[r2SCAN+D4+SOC] ordered In0.25Al0.75Sb in Cm (remark: doubtful: it includes the strain energy of another functional's geometry): heat of formation = -0.23 eV/atom